{"formula": "orthorhombic VTaIn2O8", "sg": "Amm2", "xc": "AM05", "remark": "doubtful: it includes the strain energy of another functional's geometry", "InVO4–InTaO4 mixing energy (Cmcm endmembers as reference) [meV/atom]": 7.760}